Computed values

* Bi/Ta(110) (single adatom): PBEsol (remark: the same calculation in r2SCAN+rVV10 missed its lab check on metal adatoms) energy of adsorption from the free atom (negative for stable adsorption) -4.495 eV
* a single Ru adatom on Ag(111) under 1.5% of biaxial tension: PBEsol (remark: the same calculation in r2SCAN+rVV10 missed its lab check on metal adatoms) energy of adsorption from the free atom (negative for stable adsorption) -3.045 eV